a-SiO<sub>2</sub> with a surface OH coverage of 4.1 per nm², reaction CF3C2H4SH → C3H4F3S* + H* (by S-H scission, opening one of the surface's Si-O bonds), in-plane cell area 1.45 nm²; ωB97M-V//r2SCAN+rVV10 with a CCSD(T) cluster correction (remark: r2SCAN+rVV10 missed its lab check on barriers; a lower path may exist; one patch of a glass that a learned potential made; the slab has a lower form); transition-state energy (relative to the separated reactants) 1.04 eV